{"formula": "Al₂CS", "sg": "P4̄m2", "case": "Hg_{Al} defect, 1 in every 16 substituted", "xc": "revTPSS", "remark": "doubtful: it includes the strain energy of another functional's geometry", "substitution energy [eV]": 3.6}
{"formula": "BaBi₂B₂O₇", "sg": "R32", "xc": "DFT-PBEsol", "energy of formation [eV per atom]": -2.1}
{"formula": "chalcopyrite-type CuPN₂", "case": "Te_{P} defect, 1 in every 8 substituted", "xc": "DFT-r2SCAN", "net spin moment of the cell [μB]": 1, "largest spin moment on one atom [μB]": 0.143}
{"formula": "AgCu5Zn4", "sg": "P4/mmm", "xc": "SevenNet-0 (machine-learned potential)", "lowest optical phonon at the zone centre (negative if imaginary) [cm⁻¹]": 48.61}
{"formula": "PtPdNi₂", "case": "(112̄0) thin film, approx. thickness 8 Å, Zn instead of the outermost Pd", "xc": "PBEsol+DMFT", "calculated band gap [eV]": 0.0}
{"formula": "Ba₄SrCaO₆", "sg": "C2/m", "xc": "DFT-HSE06", "calculated band gap [eV]": 3.4}
{"formula": "MgPt₂Ga", "sg": "P6₃/mmc", "case": "Ptᵢ× defect, 32 atoms per supercell, pure elements as reference", "xc": "DFT-HSE06", "remark": "doubtful: it includes the strain energy of another functional's geometry", "defect formation energy [eV]": -1.2}
{"formula": "CsNa₂Bi", "sg": "R3̄m", "case": "Bi_{Na}× defect, 32 atoms per supercell, pure elements as reference", "xc": "DFT-PBEsol", "defect formation energy [eV]": 0.7}